According to r2SCAN + Landauer transport, Mn at the Σ27 (115)[1-10] symmetric tilt grain boundary in fcc Cu (substituting for Cu, 3.01 solute atoms per nm²) (remark: this method missed its lab check on pure metals' clean boundaries; may depend on the cell's size; what a magnetic solute adds depends strongly on the functional; may not be converged; the boundary changed form in its last relaxation) has a specific resistance for spin-up electrons of 0.258 fΩ m² and a spin-down RA product of 0.558 fΩ m².